B2InIr5Sc2 (space group P4/mbm, No. 127) / HSE06 with spin-orbit coupling / energy distance of the closest Weyl or Dirac node from EF (HSE06): 0.05 eV / HSE06 separation of the Weyl nodes closest to the Fermi level: 0.00 Å⁻¹ / minimum bandgap over a sphere centred on the nearest Weyl or Dirac node, calculated with HSE06: 0.054 eV / log10 of the conduction electron concentration in cm⁻³ at 300 K (HSE06): 19.8